Compound  Symmetry  Case  Method  Strain normal to the (001) plane [%]
tetragonal CuPb$_2$TeO$_6$  No. 87  biaxially strained by +1% in the (001) plane  DFT-r2SCAN  -1.456
Hf2Ge  I4/mcm  -1% biaxial strain in the (001) plane  DFT-PBE  0.592
L10 ZnPt  -  biaxially strained by -2.4% in the (001) plane  DFT-PBE  3.392
CeAgCuGe2  I-4m2  -0.5% biaxial strain in the (001) plane  DFT-PBE  0.491
tetragonal TaRuBa$_2$O$_6$  No. 123  biaxially strained by +3% in the (001) plane  DFT-PBE  -1.400
K2MgH4  I4/mmm  +3.6% biaxial strain in the (001) plane  DFT-PBEsol  -1.825
MoWO6  P4mm  -0.8% biaxial strain in the (001) plane  DFT-PBE  1.148
gamma-SnF$_2$  No. 92  biaxially strained by +1% in the (001) plane  DFT-PBEsol  -0.518
tetragonal Ba1 Ca1 Nb2 O6  P4/mmm  -3% (001) biaxial strain  DFT-PBEsol  1.903
tetragonal WVGe$_2$Si$_2$  No. 123  biaxially strained by -1% in the (001) plane  DFT-r2SCAN  0.433
tetragonal TaGeSi  No. 107  biaxially strained by -0.75% in the (001) plane  DFT-PBE  0.355
Nb4CN2  I4/mmm  +0.75% biaxial strain in the (001) plane  DFT-r2SCAN  -0.377
tetragonal SnHf$_4$GeSi$_2$O$_{16}$  No. 115  biaxially strained by +0.75% in the (001) plane  DFT-PBE  -0.512
Ga2AlSb3  I-4m2  -3% biaxial strain in the (001) plane  DFT-PBEsol  2.779
tetragonal VTiHfN$_3$  No. 107  biaxially strained by +1% in the (001) plane  DFT-PBEsol  -0.467
tetragonal Ag$_3$Na$_3$O$_2$I$_2$  No. 115  biaxially strained by +2% in the (001) plane  DFT-PBEsol  -1.836
tetragonal InBP$_2$  No. 115  biaxially strained by +1% in the (001) plane  DFT-PBE  -0.649
matlockite (PbFCl)  P4/nmm  +3% biaxial strain in the (001) plane  DFT-PBE  -3.973
monoclinic InCuF$_4$  No. 12  biaxially strained by -2.4% in the (001) plane  DFT-PBEsol  1.536
tetragonal Al$_2$Co$_2$Ti  No. 139  biaxially strained by -1% in the (001) plane  DFT-PBE  1.512
chalcopyrite InCuSe$_2$  No. 122  biaxially strained by +1% in the (001) plane  DFT-PBEsol  -1.354
BaSrTi2O6  P4/mmm  -1.5% biaxial strain in the (001) plane  DFT (LDA)  0.999
rutile MgF2  P42/mnm  -2.4% biaxial strain in the (001) plane  DFT-PBEsol  1.673
tetragonal Zr$_2$SrBaO$_6$  No. 123  biaxially strained by -0.75% in the (001) plane  DFT-PBE  0.390
tetragonal ZnCd$_2$S$_2$Se  No. 119  biaxially strained by +0.5% in the (001) plane  DFT-PBEsol  -0.690
tetragonal Ni$_6$Fe$_5$Mn  No. 123  biaxially strained by -3% in the (001) plane  DFT-PBEsol  2.839
tetragonal Ru$_2$LaNaO$_6$  No. 121  biaxially strained by +0.8% in the (001) plane  DFT-PBE  -0.540
tetragonal MoW$_3$O$_{12}$  No. 107  biaxially strained by -1% in the (001) plane  DFT-PBEsol  0.972
tetragonal Mn$_2$SSe  No. 99  biaxially strained by +0.5% in the (001) plane  rVV10  -0.520
InGa5Al2N8  I-4m2  +0.5% biaxial strain in the (001) plane  DFT-PBEsol  -0.562
tetragonal PtRhW$_6$  No. 123  biaxially strained by +2% in the (001) plane  DFT-r2SCAN  -2.967
tetragonal Ti$_2$HfBa$_3$O$_9$  No. 99  biaxially strained by -3.6% in the (001) plane  DFT-PBE  10.26